* tetragonal YPt2GaGe [P4/nmm, #129], (1 0 0) slab, 4.1 Å film: DFT (r2SCAN) specific surface energy 1.17 J/m2
* tetragonal YFe2BSi [I4mm, #107], (1 0 0) slab, 5.6 Å film: PET-OMat-S (machine-learned potential) specific surface energy 1.98 J/m2
* hexagonal RhB [P63/mmc, #194], (10-10) slab, 11.6 Å film: PET-OMAD-S (machine-learned potential) specific surface energy 2.68 J/m2
* SrMgPd4Sn2 [R-3m], (11-20) surface, 11.3 Å film: rev-vdW-DF2 (remark: doubtful: it includes the strain energy of another functional's geometry) specific surface energy 0.97 J/m2
* trigonal Sr3As2 [P-3m1, #164], (0001) slab, 13.5 Å film: WC (remark: doubtful: it includes the strain energy of another functional's geometry) specific surface energy 0.51 J/m2
* tetragonal RbAuC2 [P4/mmm, #123], (1 1 0) slab, 12.6 Å film: SCAN (remark: doubtful: it includes the strain energy of another functional's geometry) specific surface energy 0.16 J/m2
* tetragonal Fe2PtPd [P4/mmm, #123], (1 1 0) slab, 9.5 Å film: PET-OMat-S (machine-learned potential) specific surface energy 2.02 J/m2
* rhombohedral Sc4Ir2Rh [R-3m, #166], (0001) slab, 21.9 Å film: PET-OMat-S (machine-learned potential) specific surface energy 0.98 J/m2
* orthorhombic Ru5AuGa6 [Immm, #71], (0 0 1) slab, 19.1 Å film: TM (remark: doubtful: it includes the strain energy of another functional's geometry) specific surface energy 2.25 J/m2
* tetragonal Sc2RuCo [P4/mmm, #123], (1 1 0) slab, 4.4 Å film: DFT (r2SCAN) specific surface energy 1.80 J/m2
* tetragonal MnNiCu2 [I4/mmm, #139], (1 0 0) slab, 5.3 Å film: hybrid DFT (HSE06) (remark: doubtful: it includes the strain energy of another functional's geometry) specific surface energy 1.49 J/m2
* SrAg5In [I-4m2], (100) surface, 3.6 Å film: DFT (r2SCAN) specific surface energy 0.88 J/m2
* cubic TiWMoAl [F-43m, #216], (1 1 0) slab, 8.8 Å film: DFT (r2SCAN) specific surface energy 2.28 J/m2
* tetragonal Ti2Pd2In [P4/mbm, #127], (1 0 0) slab, 11.0 Å film: DFT (PBEsol) specific surface energy 1.98 J/m2
* hexagonal ZrNiGe [P63mc, #186], (10-10) slab, 10.6 Å film: r2SCAN+rVV10 specific surface energy 2.61 J/m2
* tetragonal Zr3Mn2Zn [P4/mmm, #123], (1 1 0) slab, 9.0 Å film: SevenNet-l3i5 (machine-learned potential) specific surface energy 1.29 J/m2
* tetragonal Ni3In [I4/mmm, #139], (1 0 0) slab, 7.5 Å film: DFT (r2SCAN) (remark: doubtful: it includes the strain energy of another functional's geometry) specific surface energy 1.78 J/m2
* hexagonal RbAlPH [P63mc, #186], (11-20) slab, 5.9 Å film: hybrid DFT (HSE06) specific surface energy 0.51 J/m2
* trigonal TiTa6Nb2 [P-3m1, #164], (11-20) slab, 9.2 Å film: DFT (r2SCAN) specific surface energy 2.41 J/m2
* trigonal MgCuAs [P3m1, #156], (11-20) slab, 4.1 Å film: DFT (LDA) (remark: doubtful: it includes the strain energy of another functional's geometry) specific surface energy 0.88 J/m2
* tetragonal Hg2Zn3S4Se [I-4m2, #119], (1 0 0) slab, 3.9 Å film: DFT (LDA) (remark: doubtful: it includes the strain energy of another functional's geometry) specific surface energy 0.47 J/m2
* rhombohedral Pt3Cu2 [R-3m, #166], (10-11) slab, 9.4 Å film: DFT (LDA) (remark: doubtful: it includes the strain energy of another functional's geometry) specific surface energy 2.55 J/m2
* VCo6Ge6 [P6/mmm], (10-11) surface, 11.2 Å film: PET-OMat-S (machine-learned potential) specific surface energy 1.45 J/m2
* orthorhombic CoNi2Te2 [Ibam, #72], (0 1 0) slab, 20.7 Å film: DFT (r2SCAN) specific surface energy 0.38 J/m2